| Crystal | Case | Functional | Remark | Result |
|---|---|---|---|---|
| the gas-phase dissociative ionization e⁻ + TiCl2(NH2)2 → TiCl(NH2)2⁺ + Cl + 2 e⁻ | - | ωB97M-V//ωB97X-D3(BJ) | not checked against measurements | thermochemical onset at 0 K 11.44 eV |
| β-phase Si3N4 (0001) surface functionalized with NH2 at 6.0 groups/nm² and NH at 6.0 groups/nm² | etch step (*N)2(*NH)Si(OCH3) + HF(g) → (*N)2(*NH)SiF + CH3OH(g) (HF replacing OCH3), 1.50 nm² cell | r²SCAN+rVV10 | - | slab HOMO energy vs. vacuum before the reaction step -4.30 eV; position of the slab's lowest empty level prior to reaction, with the vacuum level set to zero -0.53 eV; μ⊥(TS) − μ⊥(initial surface) per cell, positive toward the vacuum 0.16 e Å |
| bare (-111) surface of the monoclinic polymorph of ZrO2 | ordered monolayer of the carboxylic acid C11H5F17O2 (R-COOH → RCOO* + H*, R = 1H,1H,2H,2H-perfluorodecyl, H* on a surface anion), 2.25 molecules per nm², 1 per cell | rev-vdW-DF2 | not checked against measurements | monolayer formation energy per molecule from the uncoated substrate and the vapor (negative values favorable) -2.95 eV; SAM formation energy per area vs the unfunctionalized surface and gas-phase precursor (favorable when negative) -6.6 eV/nm² |
| Cu(110) under 1.5% of biaxial compression | - | r²SCAN+rVV10 | - | work function φ 4.4 eV |